Compound; System; Method; Remark; Result
SiGe (F-43m) with Ga on 6.25% of the Ge sites (1.5×10²¹ cm⁻³); ordered alloy, periodic array of neutral dopants, at the undoped r2SCAN lattice, no spin-orbit coupling; TASK on r2SCAN geometries; not checked against measurements; "Fermi level below the valence band edge (undoped host with as many holes in rigid bands) 0.501 eV; density of states at the Fermi level (undoped host with as many holes in rigid bands) 5e+21 per eV per cm³"
GaN (P63mc) with Be on 2.08% of the Ga sites (9.2×10²⁰ cm⁻³); periodic array of neutral dopants, at the undoped r2SCAN lattice, no spin-orbit coupling; TASK on r2SCAN geometries; not checked against measurements; "Fermi level below the valence band edge 0.130 eV; Fermi level below the conduction band edge 3.116 eV"